DFT results

Formula, Symmetry, Functional, Result
orthorhombic BiAuOSe, No. 67, r2SCAN, ρ 10.59 g cm⁻³; average nearest-neighbor distance ⟨dNN⟩ 2.435 Å; lattice parameter a 5.657 Å; unit-cell edge length b 5.702 Å; unit-cell parameter c 9.740 Å; average nearest-neighbor distance at the 4-coordinate Bi site 2.354 Å
Ba3Ga2O6, I4/mmm, PBEsol, average electron effective mass 0.34 m_e